With LDA+U, we obtain for KLaTe4 in P4/nbm a V/N of 33.4 A^3/atom.
With MACE-MPA-0 (machine-learned potential), we obtain for orthorhombic MnPt4Li3 in Pmmm, orthorhombic a bulk modulus K of 105 GPa.